clean Mo(110) vs. a-Si3N4 bearing 4.3 NH2/nm² and 4.3 NH/nm², initial uptake of MoO2Cl2 after the inhibitor benzotriazole (100 Pa; a layer with a one-molecule gap in each cell wherever it stays), gas-phase precursor at a pressure of 10 Pa / transition-state theory on r²SCAN+rVV10 (no better than guessing on published processes) (remark: this method missed its lab check on sticking probabilities; first steps on ideal surfaces, not a film's selectivity; one patch of a glass that a learned potential made; the limits are for a further step that takes 1 s or no time; the slab has a lower form; this approach missed its lab check on selectivity; uptake on Mo(110) may be too high; uptake on Si3N4 may be too low) / lower limit of log10 of the uptake-rate ratio Mo(110)/Si3N4 at 250 °C: 5.7 / lower limit of log10 of the uptake-rate ratio Mo(110)/Si3N4 at 400 °C: 5.4 / lower limit of log10 of the uptake-rate ratio Mo(110)/Si3N4 at 550 °C: 5.1 / log10(uptake rate on Mo(110) / uptake rate on Si3N4) at 250 °C, upper limit: 9.4 / log10(uptake rate on Mo(110) / uptake rate on Si3N4) at 400 °C, upper limit: 8.2 / log10(uptake rate on Mo(110) / uptake rate on Si3N4) at 550 °C, upper limit: 7.4
step in which adsorbed NH3 and adsorbed Br react to give adsorbed NH2 and adsorbed HBr on Mo(111) / harmonic transition-state theory on r²SCAN+rVV10//rev-vdW-DF2 (remark: the same calculation in rev-vdW-DF2 missed its lab check on barriers) / log10 of the forward rate constant in site⁻¹ s⁻¹ at 200 °C and unit coverages: -8.9 / log10 of the forward rate constant in site⁻¹ s⁻¹ at 300 °C and unit coverages: -5.1 / log10 of the forward rate constant in site⁻¹ s⁻¹ at 400 °C and unit coverages: -2.5 / common logarithm of the rate constant of the back reaction in s⁻¹ per site, at 300 °C and unit coverages: 11.5
amorphous InGaZnO4 with a low mass density of 5.53 g cm⁻³, H atom (neighbours In at 1.81 Å (which has 5 O), In at 2.04 Å (5 O); nearest O at 2.44 and 2.50 Å) at interstitial H (charge -1; as H on metal; nearest metals In at 1.8 Å, In at 2.0 Å, In at 3.3 Å, Zn at 3.4 Å and Ga at 3.4 Å) / LAK on r²SCAN geometries (remark: such values missed their lab check, which had only other elements; a learned potential made the glass; usually not the lowest form at this charge) / ²H quadrupolar coupling constant (C_Q): 0.051 MHz / electric field gradient asymmetry parameter: 0.46
Al2Ti5C3 MAX phase, structure optimized with r2SCAN / HSE06 + Boltzmann transport with a constant mean free path (remark: the same calculation in r2SCAN missed its lab check; so anisotropic that a polycrystal's value can lie far from the mean) / ordinary Hall effect (OHE) coefficient in a weak a-axis magnetic field at 295 K (negative for electrons): -4.64 ×10⁻¹⁰ m³/C / low-field ordinary Hall coefficient R_H at 295 K for B ∥ c: 3.08 ×10⁻¹⁰ m³/C / direction-averaged ordinary low-field Hall coefficient R_H at 295 K (negative for electrons): -2.07 ×10⁻¹⁰ m³/C
bare CoSi2(111) slab whose topmost trilayer is Si–Co–Si, C atom (in C6H18N3Sn; bonded to 3 H and N; one of 6 alike) of reacted Sn(NMe2)4 (split into C6H18N3Sn (on Co and Si) and C2H6N (on Si)), θ = 0.91 nm⁻² / PBEsol ΔSCF on r²SCAN+rVV10 geometries (remark: its lab check passed, but had no case like this; other products may be lower) / C 1s binding energy (referenced to the Fermi level, calibrated to one measured line): 285.55 eV
Si vacancy near the interface of SiO2 on 4H-SiC(11-20), interface 2, 3.8 Å deep in SiC (4H polytype), site with C coordination number 4 / TASK (remark: one site in one model; the same calculation in HSE06 missed its lab check) / (-1/-2) charge transition level above the VBM of 4H-SiC: 1.87 eV / (-2/-3) charge transition level above the VBM of 4H-SiC: 2.49 eV
zinc blende Al0.67Sc0.33N with Lu on 12.5% of the cation sites, stress-free, one quasi-random Al26Sc16Lu6N48 cell / DFT (LDA) (remark: the same calculation in HSE06 missed its lab check) / calculated VBM–CBM gap (counting any defect levels): 2.49 eV
a free-standing (112) film of 8 cation layers cut from tetragonal (P42/nmc) Hf0.5Zr0.5O2, indexed on a 3.6 × 3.6 × 5.2 Å cell, Hf and Zr in alternate planes, with 1 × (O replaced by NH) on each face per 37 Å² cell / r²SCAN+rVV10 (remark: not checked against measurements; it may have no barrier to the lower form; sensitive to the arrangement of H; only metastable) / effective coordination number in cation layer 7, counted from the surface with the higher vacuum level: 6.3 / effective coordination number in cation layer 8, counted from the surface with the higher vacuum level: 5.4